Bi4(O2)F10 in P-1 | r2SCAN+rVV10 | enthalpy of formation -2.28 eV atom⁻¹
Cu2MnSnO4 in P2/m | r2SCAN+U | enthalpy of formation -1.42 eV atom⁻¹
MoSe2 in P-6m2 | r2SCAN+rVV10 | enthalpy of formation -0.73 eV atom⁻¹; vs experiment: MoSe2 (P63/mmc): formation enthalpy -234.4 kJ/mol (298 K, fluorine combustion calorimetry)
Co2VO4 in P41 | r2SCAN+U | enthalpy of formation -1.81 eV atom⁻¹
Sn2As3 in R-3m | optB86b-vdW | enthalpy of formation 0.00 eV atom⁻¹
ThNpO4 in P4/mmm | r2SCAN+U | enthalpy of formation -3.96 eV atom⁻¹
In2Pb2Bi2Te in R-3m | r²SCAN | enthalpy of formation -0.09 eV atom⁻¹
Ca2Al2GeO7 in P-421m | r²SCAN | enthalpy of formation -2.98 eV atom⁻¹
LiZnGaSi3AsSe in R-3m | r²SCAN | enthalpy of formation -0.41 eV atom⁻¹
Cs3CdBiTe in Pmc21 | r²SCAN | enthalpy of formation -0.78 eV atom⁻¹
Ge3Te4 in R-3m | optB86b-vdW | enthalpy of formation -0.06 eV atom⁻¹
BaSrMgMoO6 in F-43m | GGA-PBEsol | enthalpy of formation -2.72 eV atom⁻¹